Calculated properties

Crystal, Symmetry, Theory, Average nearest-neighbor distance at the 8-coordinate Ti site [angstrom]
Ni3PtSi2Ti2, "Pm, no. 6", GGA-PBE, 2.621
CaP4Pd4Ti, "C2/m, no. 12", r²SCAN, 2.782